First-principles data

crystal  space group  system  theory  result
Rb2VCl4F  P4/mmm  -  r2SCAN+U  net magnetic moment 0.00 μB per atom
monoclinic AgCrF₅  C2/c  transition: Curie  PBE+U linear response, Monte Carlo  Curie temperature by linear response 206 K
trigonal AsCoO₄  P312  -  r2SCAN+U  density 5.63 g/cm³; energy above competing phases 59 meV/atom; states at Fermi level 0.08 per eV per atom
trigonal CaP₂Zn₂  P-3m1  start: r²SCAN  GW (G0W0 from r2SCAN)  computed band gap 1.75 eV
tetragonal AgCs₃F₆  I4/mmm  -  r2SCAN+rVV10  volume 21.4 Å³ per atom
orthorhombic CuKS  Pnma  -  r2SCAN+rVV10  density 2.61 g/cm³; energy above competing phases 24 meV/atom; cohesive energy 3.54 eV/atom
cubic Hf₄KS₈  F-43m  -  PBE  net magnetic moment 0.00 μB per atom
trigonal F₆FeLiPd  P-31c  -  r2SCAN  volume 11.6 Å³ per atom
Fe5O8  C2  -  r2SCAN  volume 10.7 Å³ per atom
trigonal BaF₂SSr  P3m1  -  HSE06  formation energy -3.33 eV per atom
tetragonal Sb₄Ta₄V  I4/m  -  r2SCAN  formation energy -0.17 eV per atom
tetragonal SnYb  P4/mmm  -  r2SCAN  formation energy -0.72 eV per atom
CaFeAs2  P-1  -  r2SCAN  density 5.07 g/cm³; energy above competing phases -26 meV/atom; cohesive energy 3.85 eV/atom; states at Fermi level 0.05 per eV per atom
monoclinic Br₆OsPb₂  P2₁/c  -  r2SCAN+rVV10  formation energy -0.62 eV per atom
tetragonal BeF₂  I-4  no spin  r2SCAN+rVV10  computed band gap 8.95 eV
rhombohedral Be₁₁Cu₆Y₂  R-3m  -  PBE  volume 11.3 Å³ per atom